Calculated properties

According to rev-vdW-DF2, the band of the bend of NH bonded to two Si (the highest in wavenumber of 3 such; one mode per cell) at the reacting site after the step N-H* + SiMe2(NMe2)2 → N-SiMe2(NMe2)* + HNMe2 on β-Si3N4(0001) (NH2: 6.0 nm⁻², NH: 6.0 nm⁻²) (simulation cell of 1.5 nm²) (remark: such values missed their lab check in r2SCAN+rVV10; the product may have lower forms) has a ν̃_harm of 1229 1/cm.
At the LDA level, Sc,Nb-codoped polar orthorhombic HfO2 (Pca2₁) with 12.5% Sc and 12.5% Nb on the cation sites (0 GPa, Hf24Sc4Nb4O64 quasirandom supercell, single configuration) (remark: not checked against measurements) shows a polycrystalline bulk modulus in the Hill approximation of 226 GPa and an arithmetic mean of the Voigt and Reuss shear moduli of 115 GPa.